Computed values

Crystal, Case, Functional, Remark, Result
amorphous In-Ga mixed oxide with a molar In-to-Ga ratio of 1:1, "O atom (of a hydroxyl; neighbours In at 2.11 Å (which has 5 O), In at 2.18 Å (5 O), In at 2.27 Å (6 O); H at 0.995 Å; 0.99 Å from the defect) at interstitial H (charge -1; as a hydroxyl; nearest metals Ga at 2.3 Å, Ga at 2.6 Å, In at 2.6 Å, Ga at 2.7 Å and In at 2.7 Å)", r²SCAN, "not checked against measurements; a learned potential made the glass; metals trap two of the electrons, and in HSE06 such forms are almost never as stable as charge +1; includes a lasting rearrangement of the glass; without the cell's charged background, about 0.2 eV higher per unit of positive charge; with the core hole its sign may differ", "initial-state O 1s core-level shift (CLS) from the mean O binding energy in the defect-free film 0.20 eV; initial-state contribution to the O 1s binding energy shift, referenced to the same atom with no defect present 0.52 eV"
interstitial In near the a-Al2O3/a-InGa3Zn2O8 interface, "3.8 Å into the amorphous InGa3Zn2O8 from interface 1, bonded to 5 O at charge +3", HSE, one site in one model; shallow levels aren't counted; includes a wider rearrangement of the stack; the defect moves or rebonds away from this site, lowest-formation-energy charge state across the whole amorphous InGa3Zn2O8 band gap 3 e
the aqueous cleavage of the Si-Br bond of SiH2(SiH3)-Br (a cluster model of silicon after a halogen's etch) by water (helped by HF), "3 further explicit waters, etchant at 1 mol/L, associative path", ωB97M-V/SMD//B3LYP-D4, "this method missed its lab check; another of the molecules may react from a side branch more easily; rough, as its top isn't a saddle", activation free energy at 25 °C (largest rise from the reactants or any earlier minimum) 32.1 kJ mol⁻¹; lg(k/s⁻¹) per bond from Eyring theory at 25 °C and c(etchant) = 1 mol/L 7.2
TaI(ads) → Ta(ads) + I(ads) on TaSi2(10-12) (Si termination) with 15.7 Si nm⁻² preadsorbed, slab cell with a surface area of 1.53 nm², rev-vdW-DF2, this method puts whole depositions too far uphill; the surface itself rearranges; the layer rearranges into a lower form than its reference; an adsorbed state may be short-lived; the layer is metastable, "energy change of the surface reaction, each species adsorbed on its own 0.66 eV"
the reaction Ru(CH2CHCHCH2)(PhEt)* → Ru(cyclo[C(CHCH3)CHCHCHCHCH])(CH2CHCHCH2)* + H* on Ru(0001) precovered with 5.0 O per nm², "1.59 nm² cell, PhEt: ethylbenzene", harmonic transition-state theory on r2SCAN+rVV10//rev-vdW-DF2, "the same calculation in rev-vdW-DF2 missed its lab check on clean surfaces' barriers; a pose with a barely broken bond is lower; an adsorbed state may be short-lived; may be too fast, as any rise to the separated fragments isn't counted", lg(k_fwd/s⁻¹) at 200 °C 9.2; lg(k_fwd/s⁻¹) at 300 °C 10.0; lg(k_fwd/s⁻¹) at 400 °C 10.5
Si3N4 on (111) silicon, N atom (bonded to 1 H at 1.02 Å and 2 Si at 1.67 to 1.83 Å; 2.8 Å from the defect's centre; 1.1 Å into the amorphous Si3N4 from the interface) at an N vacancy (charge +1; 2.2 Å into the amorphous Si3N4 from the interface) in a stack, r2SCAN ΔSCF on HSE06 geometries, atoms' shifts narrowly missed their lab check; one small model of the interface, N 1s core-level shift relative to the same atom in the defect-free structure 1.17 eV
aqueous species Cu(C10H13N2O8)(H2O)²⁻, "distorted tetrahedral, singlet, ligand bound by 1 amine N and 2 carboxyl O, protonated at amine N; ligand, in any protonation state: ethylenediaminetetraacetate", B3LYP-D4/C-PCM with no outer waters, -, "Cu–O(carboxy) bond length, shortest 2.073 Å; longest Cu–O(carboxyl) bond length 2.158 Å; d(Cu–N_amine) 2.275 Å; Cu–O(H2O) bond length 2.054 Å"
wurtzite GaN co-doped with Sr (4.17% of cation sites) and Ge (4.17% of cation sites), "0 GPa, one Ga44Sr2Ge2N48 quasirandom supercell, lowest of the unconstrained ferroelectric switching paths found, 48 formula units", HSE06 on r2SCAN+rVV10 geometries, -, computed bandgap (at the transition state) 2.57 eV
amorphous indium gallium zinc oxide with an atomic ratio of In:Ga:Zn = 1:3:2, "O atom (neighbours Ga at 1.86 Å (which has 4 O), Ga at 2.04 Å (5 O), Zn at 2.14 Å (5 O), In at 2.41 Å (6 O); 2.33 Å from the defect) at an O vacancy (charge +2; the missing O was bonded to 2 Ga and 1 Zn; nearest metals Ga at 2.0 Å, Zn at 2.2 Å, Ga at 2.2 Å, Ga at 2.9 Å and Ga at 2.9 Å)", LAK with a full core hole on r2SCAN geometries, such values missed their lab check; a learned potential made the glass, O K-edge NEXAFS onset shift referenced to the same atom without the defect 0.16 eV; shift in the center of gravity of the O K-edge absorption relative to the same atom without the defect -0.14 eV
H interstitial close to the Si(001)/HfO2 interface, "a-HfO2, 0.6 Å from interface 2 (bottom Si(001) face against HfO2), 1 O neighbours for q = +1, 1 Si neighbours for q = -1", HSE, one site in one model; this method missed its lab check, "isotropic HFCC (29Si) of the atom with the largest spin population, charge state 0 -111.1 MHz"
Ga dangling bond (back-bonds to two As and one O) near Al2O3 on In0.5Ga0.5As(001) with a cation-terminated surface, "0.5 Å into the In0.5Ga0.5As from interface 1, the upper cation-terminated (001) face of In0.5Ga0.5As against Al2O3, total charge 0, reaction: Ga-H → H in one of that atom's back bonds", HSE06 + transition-state theory with a kT/h prefactor, one path at one site in one model; the bonds that change differ from those named; not checked against measurements, log10 of the forward rate constant (s⁻¹) from the ZPE-corrected barrier at 125 °C -4.0; log10 of the forward rate constant (s⁻¹) from the ZPE-corrected barrier at 400 °C 3.1
Y adatom on Hf(0001), -, GGA-PBEsol, -, "d_TS(ad–Hf), shortest, lowest-barrier hop 2.75 Å; height above the topmost atom of the clean surface at the saddle point of the lowest-barrier hop 2.37 Å; magnitude of the Hirshfeld atomic spin population N↑ − N↓ of the adatom at the easiest hop's saddle point 0.00 μ_B"
OH on Sb's site in free-standing monolayer antimonene (buckled honeycomb), -, HSE, depends on the cell's size; not checked against measurements, "formation energy when neutral (from O2 gas, H2 gas and solid Sb) -0.82 eV; ΔH_f (q = 0) with the monolayer as the Sb reservoir and the elements as the other reservoirs -0.76 eV"
beta-Ga2O3, "P_O, on the O site with 4 Ga neighbours at a mean 2.01 Å, and after taking an electron on the O site with 3 Ga neighbours at a mean 1.87 Å, net spin 0 μB at charge +7 and 1 μB at charge +6", DD-r2SCAN, "it has rearranged away from the named sites; the same atoms are lower as another defect; one charge is never the lowest (negative U); an unsure charge correction; one vibration describes it poorly; from an extrapolated curve; such barriers missed their lab check, and real ones can be far lower", classical barrier for electron capture at charge state +7 (configuration-coordinate diagram) 0.07 eV; Marcus barrier for electron capture in charge state +7 0.02 eV
K_i in amorphous Ti42Si8N50, "relaxed from the largest voids, site-averaged", r²SCAN, this method missed its lab check; a learned potential made the glass; other atoms move most in some hops; single hops understate the barrier to diffusion, "smallest single-jump activation barrier 2.71 eV; E_sol(TS) of the lowest-barrier hop, ref. bulk K 3.61 eV"
amorphous Al2O3 film on amorphous InGaZnO4, "O atom (bonded to 1 Zn at 1.94 Å, 1 Ga at 1.99 Å and 1 In at 2.10 Å; 2.8 Å from the defect's centre; 6.6 Å into the amorphous InGaZnO4 from the other interface) at an O vacancy with added 2 H (charge +4; 6.3 Å into the amorphous InGaZnO4 from the interface) in a stack", HSE06 ΔSCF, atoms' shifts narrowly missed their lab check; one small model of the interface; includes a wider rearrangement of the stack; an unsure alignment; the passivant doesn't stay bonded at the defect, O 1s binding energy shift relative to the average inside the defect-free amorphous InGaZnO4 0.82 eV
amorphous Al2O3 with 0.9 HBr nm⁻² adsorbed on the clean surface, 1.11 nm² slab cell, r2SCAN+rVV10, "a rebuilt layer, which a real surface needn't reach; one patch of a glass that a learned potential made", "modification-induced vacuum level shift, measured against the potential deep inside the slab 0.31 eV"
antipolar Pbca-HfO2 with 6.25% of the host cations replaced by gadolinium and 1.56% of the oxygen sites left vacant to compensate, "epitaxial constraint: polar phase (111), biaxial strain -1%, orientation of lowest energy for this phase, 1 SQS, Hf30Gd2O63", r2SCAN+rVV10, -, average volume per cation 33.07 Å3; mean of the two in-plane normal stresses (positive in tension) -3.6 GPa
gaseous AlMe2(CH2tBu), name: dimethyl(neopentyl)aluminium, binary-encounter-Bethe (BEB) theory on G0W0 levels//ωB97X-D3(BJ), not checked against measurements, total electron ionization cross section at 70 eV 24.9 Å²; total electron ionization cross section at 100 eV 23.8 Å²; total electron ionization cross section at 200 eV 18.4 Å²; total electron ionization cross section at 500 eV 10.6 Å²; total electron ionization cross section at 1000 eV 6.35 Å²
anatase (TiO2), "Zn_Ti, total magnetization (μB): 1 for q = -1, 0 for q = -2", r²SCAN, one charge is never the lowest (negative U); the host also self-traps holes; such energies were too low in their lab check, vertical photoionisation energy for hole release from charge state -1 1.56 eV
"β-Si3N4(0001) (NH2: 6.0 nm⁻², NH: 6.0 nm⁻²)", "etch step (*N)2(*NH)Ti(NH2) + HF(g) → (*N)2(*NH)TiF + NH3(g) (HF replacing NH2; Ti in place of the reacting Si atom), A_cell = 1.50 nm²", r2SCAN+rVV10, the saddle covers only a later part of the step, "zero-point correction to the activation barrier (from the start of the path) -0.02 eV; zero-point energy difference, transition state minus isolated reactants 0.17 eV"
clean (10-10) surface of GaN, "Si atom (in Cl2HSi; bonded to H and 2 Cl, and to N of the surface) of reacted SiHCl3 (split into Cl2HSi (on Ga and N) and Cl (on Ga)), 1.01 nm⁻² coverage", r2SCAN+rVV10, other products may be lower, d(Si–H) 1.46 Å; Si-Cl bond length (min) 2.03 Å; largest bond length d(Si–Cl) 2.17 Å; silicon–nitrogen bond distance to the surface 1.72 Å; perpendicular height above the outermost heavy atom of the adsorbate-free substrate 1.8 Å
"initially bare rutile GeO2(110), after replacing 5.6 O per nm² by 2 Br each", "reaction O(surface) + Br2(g) → 2 Br(surface) + 1/2 O2(g), 1.07 nm² cell", r2SCAN+rVV10, "not checked against measurements; a rebuilt layer, which a real surface needn't reach; sensitive to the slab's thickness", mean reaction energy between zero coverage and this coverage 0.65 eV
2H-MoSe2 (P63/mmc) with Sb on 2.08% of the Se sites (6.7×10²⁰ cm⁻³), "bulk layered crystal, periodic array of neutral dopants, at the undoped r2SCAN+rVV10 lattice, no spin-orbit coupling", HSE06 on r2SCAN+rVV10 geometries, this method missed its lab check, computed band gap change of the undoped host at the same hole concentration in a jellium background -0.033 eV